{"formula": "K₂SnBr₄", "sg": "C2/m, no. 12", "xc": "optPBE-vdW", "remark": "doubtful: it relaxed to a cell whose proportions differ from the given one's by over 8%", "transverse speed of sound in a polycrystal [km/s]": 1.428, "elastic Debye temperature [K]": 144.9}
{"formula": "Rb4HI3", "sg": "Pm-3m", "xc": "LDA", "transverse speed of sound in a polycrystal [km/s]": 1.362, "elastic Debye temperature [K]": 129.9}
{"formula": "InAlBAs3", "sg": "Cm", "xc": "GGA-PBEsol", "transverse speed of sound in a polycrystal [km/s]": 2.988, "elastic Debye temperature [K]": 359.0}
{"formula": "Na2Au2SnPbO4", "sg": "C2", "xc": "GGA-PBEsol", "transverse speed of sound in a polycrystal [km/s]": 1.340, "elastic Debye temperature [K]": 177.1}
{"formula": "HgCd3Se2Te2", "sg": "Cmm2", "xc": "r²SCAN", "transverse speed of sound in a polycrystal [km/s]": 1.530, "elastic Debye temperature [K]": 161.3}
{"formula": "CaZr₂SO₈", "sg": "Cmmm, no. 65", "xc": "HISS", "transverse speed of sound in a polycrystal [km/s]": 4.735, "elastic Debye temperature [K]": 703.4}
{"formula": "Sc₂Se₂Te", "sg": "Immm, no. 71", "xc": "GGA-PBEsol", "transverse speed of sound in a polycrystal [km/s]": 2.492, "elastic Debye temperature [K]": 278.0}
{"formula": "CaMg₅N₂Bi₂", "sg": "I4/mmm, no. 139", "xc": "r²SCAN", "transverse speed of sound in a polycrystal [km/s]": 3.273, "elastic Debye temperature [K]": 410.3}
{"formula": "Cs₃RbMg₄Bi₄", "sg": "I4mm, no. 107", "xc": "MACE-MPA-0 (machine-learned potential)", "transverse speed of sound in a polycrystal [km/s]": 1.423, "elastic Debye temperature [K]": 138.6}
{"formula": "W₂IrPt", "sg": "Cmmm, no. 65", "xc": "r²SCAN", "transverse speed of sound in a polycrystal [km/s]": 2.998, "elastic Debye temperature [K]": 401.6}
{"formula": "Cs₂CdSeS", "sg": "Ima2, no. 46", "xc": "MACE-MPA-0 (machine-learned potential)", "transverse speed of sound in a polycrystal [km/s]": 1.252, "elastic Debye temperature [K]": 124.5}
{"formula": "ordered In₀.₅Ga₀.₅N", "sg": "P4̄m2, no. 115", "xc": "r²SCAN", "transverse speed of sound in a polycrystal [km/s]": 3.400, "elastic Debye temperature [K]": 475.7}